{"formula": "a single Mn adatom on bare CoSi2(111), ending in a Si-Co-Si trilayer", "xc": "r²SCAN+rVV10", "remark": "this method missed its lab check on barriers", "hopping diffusion barrier in the easiest direction [eV]": 1.204}